DFT results

- ScZr2NbZn8 (R3m): r2SCAN meta-GGA Fermi-level DOS projected onto Sc 3d orbitals (per eV per Sc atom) 0.80, Fermi-level DOS projected onto Zr 4d orbitals (per eV per Zr atom) 0.89, Fermi-level DOS projected onto Nb 4d orbitals (per eV per Nb atom) 1.05, Fermi-level DOS projected onto Zn 3d orbitals (per eV per Zn atom) 0.011
- Rh4Zn2InGa (P4/mmm): r2SCAN meta-GGA real part of the dielectric function at 633 nm 1.8, Im(ε) at 633 nm 18
- Ba2GaSbS5 (Pnma): r2SCAN+rVV10 shifted to the HSE06 gap refractive index at 589 nm for light polarized along a 2.52, RI at 589 nm (along b) 2.64, real part of the refractive index for E ∥ c at 589 nm 2.56
- Mg6IrAu5 (Cmmm): r2SCAN meta-GGA ε2^inter(0.5 eV) 94, ε2^inter(0.75 eV) 54, ε2^inter(1 eV) 36, ε2^inter(1.25 eV) 28, ε2^inter(1.5 eV) 29, ε2^inter(2 eV) 15